1. HfTi₄N₅ (R-3m, No. 166), +1.5% [11-20] uniaxial strain, lateral dimensions fixed: GGA-PBE mean density of states in a window of roughly ±0.2 eV centred on E_F 0.423 states/eV per atom, E_strain 3.345 meV per atom, uniaxial stress (tension positive) 7.043 GPa
2. CdZnS₂ (P3m1, No. 156): GGA-PBE a 4.002 angstrom, c lattice constant 6.616 angstrom, ρ 4.377 g/cm³, average nearest-neighbour interatomic distance 2.409 angstrom
3. Ta₃WO₈ (Cmmm, No. 65): GGA-PBEsol V/N 11.5 Å^3/atom
4. CaHf₂O₅ (Cmcm, No. 63), (001) in-plane biaxial strain of +1.5%, no out-of-plane cell relaxation: r2SCAN meta-GGA average nearest-neighbour interatomic distance 2.066 angstrom, shortest Hf nearest-neighbour distance 1.984 angstrom, longest Hf–X distance (X = first-shell neighbor) 2.312 angstrom
5. cubic diamond (carbon), +2.4% isotropic strain within the (001) plane: PET-MAD-S 1.6 (machine-learned potential) (remark: without LO-TO splitting) highest Γ-point phonon frequency 1245 cm-1 [observed: unstrained C (diamond, Fd-3m): highest zone-centre phonon = 1331 cm⁻¹ (Raman)]
6. GeSc₂SeTe₃ (Imm2, No. 44): PET-OMAD-S (machine-learned potential) V/N 26.6 Å^3/atom
7. cesium oxide (R-3m, No. 166), +3% shear, axes [0001] and [1-100]: PET-MAD-S 1.6 (machine-learned potential) E_strain 0.461 meV per atom, stress in shear 0.072 GPa
8. manganese sulfide (I-4m2, No. 119), +1% isotropic strain within the (001) plane: HSE06 hybrid DFT calculated electronic band gap 3.33 eV